[DFT (r2SCAN)] In-Zn-O in the amorphous phase (In:Zn at. ratio 2:1), O atom (bonded to 2 In and 2 Zn; 3.99 Å from the defect) at interstitial H (charge -1; as a hydroxyl; nearest metals Zn at 2.4 Å, Zn at 2.6 Å, In at 2.7 Å, In at 2.8 Å and In at 2.8 Å) (remark: such values missed their lab check; a learned potential made the glass; it may ionize in a larger cell; metals trap two of the electrons, and in HSE06 such forms are almost never as stable as charge +1; the sign means little, as η is near 1): quadrupole coupling C_Q of ¹⁷O = -2.21 MHz, field-gradient asymmetry η = 0.99
[LAK on r2SCAN geometries] amorphous In-Zn oxide (In:Zn = 5:1), O atom (bonded to 3 In and 1 Zn; 3.07 Å from the defect) at an O vacancy holding two H (charge +2; as one H on metal and a hydroxyl; the missing O was bonded to 2 In and 1 Zn; nearest metals Zn at 1.9 Å, In at 2.3 Å, In at 2.5 Å, Zn at 2.7 Å and In at 3.4 Å) (remark: such values missed their lab check; a learned potential made the glass): quadrupole coupling C_Q of ¹⁷O = 3.47 MHz
[LAK on r2SCAN geometries] In-Ga-O in the amorphous phase (In:Ga at. ratio 2:1), O atom (bonded to 2 In and 1 Ga at 1.91 to 2.05 Å), defect-free, quenched sample 5 (remark: such values missed their lab check; a learned potential made the glass): quadrupole coupling C_Q of ¹⁷O = 3.88 MHz
[HSE06 on r2SCAN geometries] amorphous In-Ga-Zn-O (In:Ga:Zn = 1:3:6), O atom (bonded to 1 In, 1 Ga and 1 Zn; 3.05 Å from the defect) at an O vacancy with one H 2.9 Å away (charge -1; as H on metal; the missing O was bonded to 1 Ga and 3 Zn; the metals nearest to the vacant site are Zn at 1.7 Å, Ga at 1.7 Å, Zn at 1.7 Å, Zn at 2.6 Å and Zn at 2.9 Å) (remark: such values missed their lab check; a learned potential made the glass; metals trap two of the electrons, and in HSE06 such forms are almost never as stable as charge +1): quadrupole coupling C_Q of ¹⁷O = 5.89 MHz
[LAK on r2SCAN geometries] In-Ga-O in the amorphous phase (In:Ga at. ratio 1:5), O atom (bonded to 1 In and 2 Ga; 2.59 Å from the defect) at an O vacancy holding one H (charge +1; as H on metal; the missing O was bonded to 4 Ga; nearest metals Ga at 1.9 Å, Ga at 2.2 Å, Ga at 2.3 Å, Ga at 2.5 Å and Ga at 3.3 Å) (remark: such values missed their lab check; a learned potential made the glass): quadrupole coupling C_Q of ¹⁷O = 5.70 MHz
[LAK on r2SCAN geometries] amorphous In-Ga-Zn-O (In:Ga:Zn = 2:1:2), O atom (bonded to 1 In, 1 Ga and 1 Zn; 2.65 Å from the defect) at an O vacancy holding one H (charge -1; as H on metal; the missing O was bonded to 1 In, 1 Ga and 1 Zn; nearest metals Ga at 1.8 Å, Zn at 1.9 Å, Zn at 2.5 Å, In at 2.7 Å and Ga at 3.6 Å) (remark: such values missed their lab check; a learned potential made the glass; it may ionize in a larger cell; metals trap two of the electrons, and in HSE06 such forms are almost never as stable as charge +1): quadrupole coupling C_Q of ¹⁷O = 5.00 MHz
[LAK on r2SCAN geometries] amorphous In-Ga-Zn-O (In:Ga:Zn = 2:1:3), O atom (bonded to 1 In, 1 Ga and 2 Zn; 2.65 Å from the defect) at an O vacancy with one H 3.6 Å away (charge -1; as H on metal; the missing O was bonded to 1 In, 2 Ga and 1 Zn; the metals nearest to the vacant site are Ga at 1.3 Å, In at 1.7 Å, Zn at 2.7 Å, Ga at 3.1 Å and Zn at 3.3 Å) (remark: such values missed their lab check; a learned potential made the glass; metals trap two of the electrons, and in HSE06 such forms are almost never as stable as charge +1; the sign means little, as η is near 1): quadrupole coupling C_Q of ¹⁷O = -3.07 MHz
[DFT (r2SCAN)] In-Zn-O in the amorphous phase (In:Zn at. ratio 1:2), O atom (bonded to 2 In and 2 Zn; 2.68 Å from the defect) at interstitial H (charge -1; as H on metal; nearest metals Zn at 1.7 Å, Zn at 1.8 Å, In at 2.9 Å, Zn at 3.0 Å and Zn at 3.2 Å) (remark: such values missed their lab check; a learned potential made the glass; usually not the lowest form at this charge): quadrupole coupling C_Q of ¹⁷O = 2.38 MHz, field-gradient asymmetry η = 0.87
[DFT (r2SCAN)] In-Zn-O in the amorphous phase (In:Zn at. ratio 1:5), O atom (bonded to 2 In and 2 Zn; 3.12 Å from the defect) at an O vacancy (charge 0; the missing O was bonded to 1 In and 3 Zn; nearest metals In at 2.1 Å, Zn at 2.2 Å, Zn at 2.5 Å, Zn at 2.7 Å and Zn at 3.1 Å) (remark: such values missed their lab check; a learned potential made the glass; it may ionize in a larger cell): quadrupole coupling C_Q of ¹⁷O = 2.89 MHz, field-gradient asymmetry η = 0.77
[LAK on r2SCAN geometries] Ga-Zn-O in the amorphous phase (Ga:Zn at. ratio 2:1), O atom (bonded to 2 Ga and 1 Zn; 3.89 Å from the defect) at interstitial H (charge -1; as H on metal; nearest metals Ga at 1.6 Å, Zn at 1.8 Å, Ga at 2.9 Å, Ga at 3.2 Å and Zn at 3.2 Å) (remark: such values missed their lab check; a learned potential made the glass; usually not the lowest form at this charge): quadrupole coupling C_Q of ¹⁷O = 4.38 MHz
[HSE06 on r2SCAN geometries] amorphous In-Ga oxide (In:Ga = 1:1), O atom (bonded to 3 In; 3.07 Å from the defect) at an O vacancy with one H 3.3 Å away (charge -1; as H on metal; the missing O was bonded to 1 In and 2 Ga; the metals nearest to the vacant site are In at 1.5 Å, Ga at 1.7 Å, Ga at 2.7 Å, Ga at 3.5 Å and In at 3.7 Å) (remark: such values missed their lab check; a learned potential made the glass; metals trap two of the electrons, and in HSE06 such forms are almost never as stable as charge +1): quadrupole coupling C_Q of ¹⁷O = 5.46 MHz
[DFT (r2SCAN)] Ga-Zn-O in the amorphous phase (Ga:Zn at. ratio 1:1), O atom (bonded to 2 Ga and 1 Zn; 3.02 Å from the defect) (the lower in coupling of 2 such) at an O vacancy holding two H (charge 0; as two H on metals; the missing O was bonded to 2 Ga and 1 Zn; nearest metals Ga at 1.8 Å, Ga at 2.1 Å, Zn at 2.1 Å, Ga at 3.5 Å and Zn at 3.7 Å) (remark: such values missed their lab check; a learned potential made the glass): quadrupole coupling C_Q of ¹⁷O = 4.48 MHz, field-gradient asymmetry η = 0.81
[HSE06 on r2SCAN geometries] amorphous In-Ga-Zn-O (In:Ga:Zn = 2:3:1), O atom (bonded to 1 In, 1 Ga and 1 Zn; 3.28 Å from the defect) at an O vacancy holding one H (charge +1; as H on metal; the missing O was bonded to 2 In and 2 Ga; nearest metals Ga at 1.9 Å, In at 2.3 Å, Ga at 2.5 Å, In at 2.8 Å and Ga at 3.6 Å) (remark: such values missed their lab check; a learned potential made the glass): quadrupole coupling C_Q of ¹⁷O = 3.77 MHz
[HSE06 on r2SCAN geometries] Ga-Zn-O in the amorphous phase (Ga:Zn at. ratio 1:5), O atom (bonded to 1 Ga and 2 Zn; 3.14 Å from the defect) at an O vacancy (charge +2; the missing O was bonded to 1 Ga and 3 Zn; nearest metals Zn at 2.0 Å, Zn at 2.4 Å, Zn at 2.6 Å, Ga at 2.6 Å and Zn at 3.0 Å) (remark: such values missed their lab check; a learned potential made the glass): quadrupole coupling C_Q of ¹⁷O = -2.75 MHz
[DFT (r2SCAN)] amorphous In-Ga-Zn-O (In:Ga:Zn = 3:2:1), O atom (bonded to 2 In and 1 Ga; 2.74 Å from the defect) at interstitial H (charge +1; as a hydroxyl; nearest metals Zn at 2.4 Å, Ga at 2.5 Å, Zn at 2.5 Å, In at 2.9 Å and In at 3.1 Å) (remark: such values missed their lab check; a learned potential made the glass): quadrupole coupling C_Q of ¹⁷O = 4.34 MHz, field-gradient asymmetry η = 0.44
[r2SCAN with semicore states] In-Ga-O in the amorphous phase (In:Ga at. ratio 1:2), O atom (bonded to 1 In and 2 Ga at 1.82 to 2.09 Å), defect-free, quenched sample 5 (remark: such values missed their lab check; a learned potential made the glass): quadrupole coupling C_Q of ¹⁷O = 3.75 MHz
[LAK on r2SCAN geometries] amorphous In-Ga-Zn oxide (In:Ga:Zn = 1:4:1), O atom (bonded to 1 In, 2 Ga and 1 Zn; 2.90 Å from the defect) at an O vacancy holding one H (charge +1; as H on metal; the missing O was bonded to 1 In, 1 Ga and 1 Zn; nearest metals Ga at 1.9 Å, In at 2.2 Å, Zn at 2.2 Å, Ga at 3.4 Å and Ga at 3.6 Å) (remark: such values missed their lab check; a learned potential made the glass): quadrupole coupling C_Q of ¹⁷O = 3.50 MHz
[LAK on r2SCAN geometries] amorphous In-Ga oxide (In:Ga = 3:1), O atom (neighbours In at 2.07 Å (which has 6 O), In at 2.14 Å (6 O), In at 2.15 Å (5 O), In at 2.61 Å (7 O); 2.58 Å from the defect) at interstitial H (charge -1; as H on metal; nearest metals In at 1.9 Å, In at 1.9 Å, In at 2.4 Å, In at 3.1 Å and In at 3.2 Å) (remark: such values missed their lab check; a learned potential made the glass; usually not the lowest form at this charge): quadrupole coupling C_Q of ¹⁷O = 1.71 MHz, field-gradient asymmetry η = 0.34
[LAK on r2SCAN geometries] In-Zn-O in the amorphous phase (In:Zn at. ratio 1:1), O atom (bonded to 2 In and 2 Zn; 2.43 Å from the defect) at an O vacancy (charge +2; the missing O was bonded to 2 In and 2 Zn; nearest metals In at 2.1 Å, In at 2.2 Å, Zn at 2.4 Å, Zn at 2.7 Å and Zn at 3.3 Å) (remark: such values missed their lab check; a learned potential made the glass): quadrupole coupling C_Q of ¹⁷O = 2.13 MHz
[r2SCAN with semicore states] amorphous InGaZnO4 (cooled at 3 K/ps), O atom (bonded to 1 In, 1 Ga and 2 Zn at 1.88 to 2.20 Å), defect-free, quenched sample 6 (remark: such values missed their lab check; a learned potential made the glass): quadrupole coupling C_Q of ¹⁷O = 1.58 MHz
[HSE06 on r2SCAN geometries] amorphous In-Ga-Zn-O (In:Ga:Zn = 4:1:1), O atom (bonded to 4 In; 3.89 Å from the defect) at an O vacancy (charge +2; the missing O was bonded to 3 In; nearest metals In at 2.3 Å, In at 2.4 Å, In at 2.8 Å, In at 3.6 Å and In at 3.6 Å) (remark: such values missed their lab check; a learned potential made the glass; includes a lasting rearrangement of the glass): quadrupole coupling C_Q of ¹⁷O = 4.53 MHz
[HSE06 on r2SCAN geometries] amorphous In-Ga-Zn-O (In:Ga:Zn = 5:1:6), O atom (bonded to 3 In and 1 Zn; 3.41 Å from the defect) at interstitial H (charge -1; as H on metal; nearest metals In at 1.8 Å, In at 1.9 Å, In at 2.8 Å, Ga at 3.1 Å and In at 3.5 Å) (remark: such values missed their lab check; a learned potential made the glass; usually not the lowest form at this charge; includes a lasting rearrangement of the glass): quadrupole coupling C_Q of ¹⁷O = -2.30 MHz
[HSE06 on r2SCAN geometries] Ga-Zn-O in the amorphous phase (Ga:Zn at. ratio 5:1), O atom (bonded to 3 Ga; to 2 Ga and 1 Zn without the defect; 3.62 Å from the defect) at interstitial H (charge -1; as a hydroxyl; nearest metals Ga at 2.5 Å, Ga at 2.8 Å, Ga at 2.8 Å, Ga at 2.8 Å and Zn at 3.2 Å) (remark: such values missed their lab check; a learned potential made the glass; metals trap two of the electrons; the sign means little, as η is near 1): quadrupole coupling C_Q of ¹⁷O = 3.96 MHz
[LAK on r2SCAN geometries] amorphous In-Ga-Zn-O (In:Ga:Zn = 3:1:1), O atom (bonded to 2 In and 2 Zn; 3.47 Å from the defect) at interstitial H (charge +1; as a hydroxyl; nearest metals In at 2.6 Å, In at 2.6 Å, In at 2.6 Å, Ga at 2.7 Å and In at 2.8 Å) (remark: such values missed their lab check; a learned potential made the glass; includes a lasting rearrangement of the glass): quadrupole coupling C_Q of ¹⁷O = 1.86 MHz